Computed values

PBE+D3 predicts that a neutral interstitial O atom (Oᵢ) in zinc-blende ZnTe (32-atom supercell, elemental reference states) (remark: doubtful: it includes the strain energy of another functional's geometry) has a ΔE_f of -0.2 eV.
DFT-PBE gives neutral As on the Ge site (As_Ge) in ZnGeNAs (space group P3m1) (36-atom supercell, elemental reference states) a ΔE_f of 1.3 eV.
DFT-PBEsol predicts that a neutral C vacancy (site 2 of 3) in 6H-SiC (space group P63mc) (48-atom cell, C-rich) has a ΔE_f of 4.0 eV.
SevenNet-l3i5 (machine-learned potential) gives neutral Br on the I site (Br_I) in ordered Rb₀.₅K₀.₅Br₀.₅I₀.₅ (space group R3m) (28-atom supercell, elemental reference states) a ΔE_f of -0.4 eV.
MACE-MPA-0 (machine-learned potential) predicts that neutral In on the Al site (In_Al) in indium aluminum oxide (InAlO₃) (space group P6₃/mmc) (30-atom supercell, elemental reference states) has a ΔE_f of 3.9 eV.
AM05 gives a neutral Sc vacancy defect (Vac_Sc) in scandium indium oxide (ScInO₃) (space group R3̄) (40-atom supercell, elemental reference states) (remark: doubtful: it includes the strain energy of another functional's geometry) a ΔE_f of 13.5 eV.
optB88-vdW predicts that a neutral interstitial C atom (Cᵢ) in Ti-Mo-Al compound Ti₃MoAl₈ (space group Amm2) (36-atom supercell, elemental reference states) (remark: doubtful: it includes the strain energy of another functional's geometry) has a ΔE_f of 0.2 eV.
MACE-MPA-0 (machine-learned potential) gives a neutral interstitial H atom (Hᵢ) in yttrium indium aluminum oxide (YIn₂AlO₆) (space group R3) (40-atom supercell, elemental reference states) a ΔE_f of 0.4 eV.
DFT-PBE gives a neutral Ni vacancy defect (Vac_Ni) in cobalt nickel silicide (CoNiSi) (space group F4̄3m) (24-atom supercell, elemental reference states) a ΔE_f of -1.1 eV.
r²SCAN+rVV10 gives a neutral native O interstitial (Oᵢ) in niobium vanadium oxide (NbV₃O₈) (space group Cmmm) (24-atom supercell, elemental reference states) (remark: doubtful: it includes the strain energy of another functional's geometry) a ΔE_f of 0.7 eV.
DFT-r2SCAN gives a neutral interstitial O atom (Oᵢ) in zinc-blende GaBi (supercell size: 32 atoms, chemical potential limit: Ga-rich) (remark: doubtful: it includes the strain energy of another functional's geometry) a ΔE_f of -1.0 eV.
DFT-r2SCAN gives a neutral Pb interstitial in Pb2Bi2Te5 (space group P-3m1) (36-atom cell, from the pure elements) (remark: doubtful: it includes the strain energy of another functional's geometry) a ΔE_f of 0.3 eV.
DFT-r2SCAN predicts that a neutral As vacancy defect (Vac_As) (site 5 of 5) in In₅GaPAs₅ (space group P3m1) (36-atom supercell, elemental reference states) has a ΔE_f of 2.8 eV.
DFT-PBE predicts that a neutral S vacancy defect (Vac_S) in Ga₂S₂Te (space group I4₁md) (30-atom supercell, elemental reference states) (remark: doubtful: it includes the strain energy of another functional's geometry) has a ΔE_f of 1.8 eV.
WC gives a neutral Pd vacancy in Pt3PdSi4 (space group Pm) (32-atom cell, from the pure elements) (remark: doubtful: it includes the strain energy of another functional's geometry) a ΔE_f of 1.7 eV.
DFT (LDA) gives a neutral W vacancy defect (Vac_W) in NbWS₃Se (space group P3m1) (24-atom supercell, elemental reference states) (remark: doubtful: it includes the strain energy of another functional's geometry) a ΔE_f of 5.4 eV.